Calculated properties

compound, symmetry, case, method, remark, formation energy [eV/atom], experimental value
HfSn4S10, P-3m1, -, rVV10, -, -0.7, -
Mn2Ni2N, Cmmm, -, PBE, -, -0.2, -
6H-ZnS, -, -, MACE-MPA-0 (machine-learned potential), -, -0.8, "ZnS (sphalerite, F-43m): formation enthalpy = -206 kJ/mol (298 K)"
PtSeTe, P3m1, P3m1 order with 75% unlike pairs, PBE+D3(BJ), -, -0.4, -
BaSrSnTiO6, Pmm2, -, PBE, -, -2.6, -
LiLaBi2O7, I-4m2, -, LDA, -, -1.8, -
ZrHfO4, P-4m2, -, PBE, doubtful: it includes the strain energy of another functional's geometry, -3.5, -
ordered SrHf0.5Ti0.5O3, P4/mmm, -, PBEsol, doubtful: it includes the strain energy of another functional's geometry, -3.3, -
Ga2AlP3, Cm, -, AM05, -, -0.4, -
Pt6GeSi2, P-6, -, r2SCAN, -, -0.6, -
In4Ga3P7, R3m, -, PET-MAD-S 1.6 (machine-learned potential), -, -0.4, -
CdIn2SiO6, I4/m, -, MACE-MPA-0 (machine-learned potential), -, -1.6, -
IrCo3Si4, R3, -, PBE, -, -0.6, -
NiAs-type MgSe, -, -, r2SCAN, -, -1.4, MgSe (phase not stated): formation enthalpy = -65.2 kcal/mol (298 K)
LiSc, P4/nmm, "P4/nmm-type order, 50% pairs of dissimilar atoms", PET-OMat-S (machine-learned potential), -, 0.2, -
In2ScAlO6, P4/mmm, -, PBEsol, -, -1.8, -
La2CoZrO6, Fm-3m, -, r2SCAN+rVV10, not the ground state, -3.1, -
ordered TaW0.5Mo0.5Se4, Imm2, -, r2SCAN, doubtful: it includes the strain energy of another functional's geometry, -0.8, -
RuWO5, Amm2, -, LDA, doubtful: it includes the strain energy of another functional's geometry, -1.9, -
NaAgHgO2, I4mm, -, PBE, doubtful: it includes the strain energy of another functional's geometry, -0.5, -
HfTi2SiO8, Pmmm, -, PBE, doubtful: it includes the strain energy of another functional's geometry, -2.9, -
Pt3PdGeSi3, Pm, -, revPBE, -, -0.6, -
Ag2PdGeO4, I-4m2, -, SevenNet-l3i5 (machine-learned potential), -, -0.4, -
CaSnO2, Pmma, -, LDA, -, -2.4, -